First-principles data

We ran PBEsol on the band of the skeletal bend at C bonded to three C and O (mixed with the skeletal bend at Hf bonded to two Cl and three O; rock of CH3 bonded to C; one mode per cell) at the reacting site after the step O-HfCl3* + tBuOH → O-HfCl2(OtBu)* + HCl (earlier: HfCl4 binds at O-H and loses Cl as HCl) on hydroxylated (101) face of α-cristobalite SiO₂ with 4.9 OH nm⁻² present as single silanols (1.6 nm² per periodic cell) (remark: such values missed their lab check in r2SCAN+rVV10; the product may have lower forms) and found that its harmonic wavenumber is 463 cm-1.